DFT results

1. orthorhombic Sc₃GeSe₂ (010) (Immm): r2SCAN+rVV10 surface energy σ 0.8 J/m^2
2. orthorhombic Al₂Mg₂O₅ (010) (Ima2): DFT-r2SCAN surface energy σ 1.5 J/m^2
3. cubic GeTe (111) (Fm3̄m): r2SCAN+rVV10 surface energy σ 0.4 J/m^2
4. rhombohedral Cu₇Y₂ (101̄1) (R3̄m): DFT-r2SCAN surface energy σ 1.4 J/m^2
5. orthorhombic Zn₂CdS₃ (110) (Cmc2₁): DFT-r2SCAN surface energy σ 0.5 J/m^2
6. cubic ZnAc (321) (Pm3̄m): DFT-r2SCAN surface energy σ 0.8 J/m^2
7. tetragonal Ta₂TiB₂ (221) (P4/mbm): DFT-r2SCAN surface energy σ 3.3 J/m^2
8. ScCo (Pm-3m), (110) surface: DFT-r2SCAN surface energy σ 2.0 J/m^2